Within r²SCAN, LiMoSe2 (P-1, no. 2) is found to have an E_f of -0.9 eV/atom.

Within r²SCAN, YIr3 (R-3m) is found to have a highest zone-centre vibrational wavenumber excluding the longitudinal-optical (LO) shift of 235 1/cm, a lowest optic-mode frequency ω_opt,min of 16 1/cm and a frequency ω for in-phase motion of yttrium and its periodic copies of 143 1/cm.